r²SCAN run on O vacancy near the amorphous La2O3/amorphous SiO2 interface, within a-SiO2, 1.6 Å beyond interface 1, first shell of 2 Si (remark: one site in one model; a metastable level in HSE06; a nearby site is lower; a lower state of another sort isn't counted; the same calculation in HSE06 missed its lab check) finished: thermodynamic charge-state transition energy (+1/0) measured from the valence band top of amorphous La2O3 = 0.05 eV